When BaLa2O2 [I4/mmm] is calculated with AM05, the near-Fermi-level density of states (DOS, window half-width ≈ 0.2 eV) is 0.894 states/eV per atom.

When Fr2AgAuCl6 [I4/mmm] is calculated with PBEsol, the mean atomic volume is 29 Å³ per atom.

When Sc4ZnPt7 [Imm2] (middle pair) is calculated with PET-MAD-S 1.6 (machine-learned potential), the pair interaction energy E_int (negative values indicate attraction) is 0.069 eV.

We ran MACE-MPA-0 (machine-learned potential) on Lu_Ho in Ho2CN2O2 [P-3m1] (sublattice concentration 1/8) and found that its substitution energy is -0.2 eV.

We ran PET-OMat-S (machine-learned potential) on the CsPbBiCl6(11-20) surface [P312] (film 7.3 angstroms in thickness) and found that its γ_surf is 0.1 J m-2.

When N substituting for C in Mg2Sc6C [Fm-3m] (1 in 4) is calculated with TM (remark: doubtful: it includes the strain energy of another functional's geometry), the substitution energy is -2.2 eV.

When a (001) film of GeTe2 (about 12 Å thick, with Se for the outermost Te) is calculated with PBEsol, the theoretical lowest direct bandgap is 0.399 eV.

When Se substituting for Te (3-fold site) in Sb4Te3 [R-3m] (1 in 12) is calculated with PET-OMAD-S (machine-learned potential), the substitution energy is -0.1 eV.

When LuCo2Ge2 [I4/mmm] is calculated with HISS, the near-Fermi-level density of states (DOS, window half-width ≈ 0.2 eV) is 0.202 states/eV per atom.

When Co5Te6 [R-3] is calculated with PBEsol, the unit-cell parameter a is 6.639 angstrom, the unit cell dimension c is 15.62 angstrom, the density is 8.859 g/cm^3, the average nearest-neighbour interatomic distance is 2.534 angstrom and the average distance from Co to its 7 nearest neighbors is 2.573 angstrom.

When neutral V_Ca in a sheet of CaO4Cl2 (vs. pure elements, 28 atoms/cell) is calculated with LDA (remark: doubtful: it includes the strain energy of another functional's geometry), the energy of formation is 8.8 eV.

When Ni2AgAl3 [P3m1] is calculated with r2SCAN, the unit-cell parameter a is 2.778 angstrom and the unit cell dimension c is 12.39 angstrom.

When Al_Zn (site 2 of 3) in Mg3CdZn4O8 [C2] (x_Al = 12.5%) is calculated with r2SCAN, the unit-cell parameter a is 7.773 angstrom, the unit cell dimension b is 8.000 angstrom, the unit cell dimension c is 6.591 angstrom, the mean dopant–neighbour distance over the 4 closest atoms is 1.794 angstrom and the relative change in mean atomic volume is -0.156 %.

We ran HISS on NbW4CN4 [P3m1] and found that its near-Fermi-level density of states (DOS, window half-width ≈ 0.4 eV) is 0.313 states/eV per atom.

We ran PBEsol on a film, in (100) orientation, of FeCo4Ge (~15 Å thick, indexed on the ordered crystal's axes) and found that its vacuum work function is 4.4 eV.

We ran HSE06 on Cu3AuIn5Sn3 [Cm] and found that its ΔE_f is -0.1 eV per atom.